{"formula": "quartz (SiO2)", "sg": "P3221, #154", "case": "pair made of an oxygen interstitial and an oxygen interstitial, charge 0, C1 symmetry", "xc": "r2SCAN meta-GGA", "d(O–O) at the defect [Å]": 1.206, "net integrated spin magnetization [μ_B]": 2}